- ThRu₂P₂ (space group Pnma), temperature: 300: Boltzmann equation in PET-OMat, on a structure that the potential relaxed and DFT didn't directionally averaged lattice contribution to the thermal conductivity at room temperature (MLFF + BTE) 8.71 W/m·K, largest principal value of the lattice thermal conductivity tensor at room temperature (machine learning interatomic potential, phonon BTE) 10.39 W/m·K, min. principal κL (300 K, BTE, MLIP) 7.18 W/m·K, κph anisotropy ratio (max/min, 300 K, MLFF + BTE) 1.45, κL,avg (300 K, isotopically pure, BTE, MLIP) 8.82 W/m·K, phonon ⟨Γ/ω⟩ at room temperature (MLIP, BTE) 0.89 %
- CaHgTi₂O₆ (space group P4₂/nmc): G0W0 from r2SCAN, before the exciton calculated G₀W₀ quasiparticle gap (excitonic effects neglected) 3.28 eV
- CaCo₂As₂ (space group I4/mmm): phonons alone in PBEsol, with the spins held in order, at 300 K phonon-limited electron mean free path at room temperature 6.5 nm, ρph(300 K) 24.42 μΩ cm
- LiZn₃AlO₈H₈Br₄Cl₂ (space group P1): HSE06 hybrid DFT calculated bandgap 2.7 eV
- cesium tungstate (Cs₂WO₄) (space group Pnma): r2SCAN meta-GGA incompressibility 21 GPa
- dittmarite-type KMgPO₄·H₂O: r2SCAN meta-GGA density 2.69 g cm⁻³, energy above the convex hull of competing phases -9 meV atom⁻¹, cohesive energy per atom 4.71 eV atom⁻¹
- ScZr₂ (space group R3̄m): r2SCAN meta-GGA calculated bandgap 0.0 eV
- Ga₄GeO₄ (space group I4̄): DD-r2SCANH with spin-orbit coupling calculated bandgap 2.2 eV
- MgInBr₃ (space group Pnma): HSE06 hybrid DFT calculated bandgap 2.5 eV
- CuAl₄O₈H₃ (space group R3̄m): r2SCAN meta-GGA magnetization M 0.0 μB/atom
- strontium bromide (SrBr₂) (space group Pbca): r2SCAN meta-GGA magnetization M 0.0 μB/atom
- CaLaBC₂ (space group I4mm): HSE06 hybrid DFT calculated Eg^dir 0.26 eV